{"formula": "clean W(110)", "case": "Mo atom (in Cl3Mo; bonded to 3 Cl, and to 4 W of the surface) of the adsorbed product of the step MoCl4* → MoCl3* + Cl* (earlier: MoCl5 dissociates at its bond to Cl), coverage 0.88 per nm²", "xc": "PBEsol ΔSCF on r²SCAN+rVV10 geometries", "remark": "its lab check passed, but had no case like this; its calibration, in a metal, may not carry over; the product may have lower forms; less sure for a transition metal in a compound", "binding energy of the Mo 3d5/2 photoemission line (zero at the Fermi level, calibrated using one measured line) [eV]": 227.58}
{"formula": "OH-terminated amorphous Al₂O₃ (7.2 OH nm⁻²)", "case": "reaction PhPO3H2 → PC6H6O3* + H* (PhPO3H2 = phenylphosphonic acid), 1.11 nm² cell, gas at 10 Pa", "xc": "transition-state theory on optB88-vdW//r²SCAN+rVV10", "remark": "r2SCAN+rVV10 missed its lab check on sticking probabilities; includes a surface proton's move; no saddle was found; one patch of a glass that a learned potential made; the product can fall back, so it assumes a further step that takes 1 s; the slab has a lower form", "log10 of the site-normalized net reaction rate in s⁻¹ at 150 °C, with competing channels neglected": 4.3, "log10 of the site-normalized net reaction rate in s⁻¹ at 250 °C, with competing channels neglected": 4.3, "log10 of the site-normalized net reaction rate in s⁻¹ at 350 °C, with competing channels neglected": 4.2, "log10 of the site-normalized net reaction rate in s⁻¹ at 450 °C, with competing channels neglected": 2.7}
{"formula": "Mn on the Al site at the Σ5 (310)[001] symmetric tilt grain boundary of L1_2 Al₃Sc", "case": "0.95 solute atoms per nm²", "xc": "PBEsol + Landauer transport", "remark": "the same calculation in r2SCAN missed its lab check on pure metals' clean boundaries; what a magnetic solute adds depends strongly on the functional; may not be converged", "excess specific resistance relative to the clean boundary [fΩ m²]": 0.080, "area-normalized resistance [fΩ m²]": 1.84, "R̄ [%]": 51.7, "area-normalized Landauer conductance [×10¹⁵ S/m²]": 0.2807}
{"formula": "amorphous InGaZnO4", "case": "O atom (bonded to 1 In, 1 Ga and 1 Zn at 1.86 to 2.02 Å), defect-free, quenched sample 2", "xc": "LAK on r²SCAN geometries", "remark": "such values missed their lab check; a learned potential made the glass", "oxygen-17 quadrupolar coupling C_Q [MHz]": 4.72}